{"formula": "the reaction Ru(acac)3* → Ru(acac)2* + acac* on Ru(0001) precovered with 5.0 O per nm²", "case": "1.59 nm² cell, acac: acetylacetonate", "xc": "rev-vdW-DF2", "remark": "this method missed its lab check on clean surfaces' barriers; the barrier may be far too high, as the path may not begin at the reactant's lowest pose; DFT didn't follow the whole path; the clean surface's value is doubtful", "ΔETS relative to the clean surface (gas-phase reference for both) [eV]": 1.30}
{"formula": "reaction Mo((CH3)3CN)2Cl2* + Si* → Mo((CH3)3CN)2Cl* + SiCl* on Mo(110) precovered with 11.4 Si per nm²", "case": "1.75 nm² of surface per periodic cell", "xc": "optB88-vdW//rev-vdW-DF2", "remark": "the same calculation in rev-vdW-DF2 missed its lab check on clean surfaces' barriers; the surface itself rearranges; the clean surface's cell may differ in width", "ΔETS relative to the clean surface (gas-phase reference for both) [eV]": 2.69}